We ran r2SCAN+rVV10 on ML MoSSe (S side down) on a Ga(010) electrode and found that its Wad (unrelaxed) is 0.478 J/m^2, its interface distance d is 2.674 Å, its work function Φ of the contact is 4.820 eV and its shift of the vacuum level caused by the 2D overlayer is -0.686 eV.

We ran r2SCAN+rVV10 on I4/mcm Cr5B3(112) on Im-3m Fe(110) and found that its W_sep is 5.52 J/m^2, its minimum interfacial distance is 1.95 Å and its contact potential difference (CPD) is 0.18 eV.